DFT results

baddeleyite-type HfO₂, complex formed by a barium dopant on a hafnium site and a sulfur dopant on an oxygen site, q = +1, S = 1/2, 3-fold coordinated O site with a mean Hf–O distance of 2.08 Å, approximate C1 symmetry by DD-PBE0 on HSE06 geometries (remark: this charge is never the stable one) -> spin population summed over all Ba atoms 0.03 electrons, spin population summed over all Hf atoms 0.01 electrons, spin population summed over all O atoms 0.47 electrons, spin population summed over all S atoms 0.50 electrons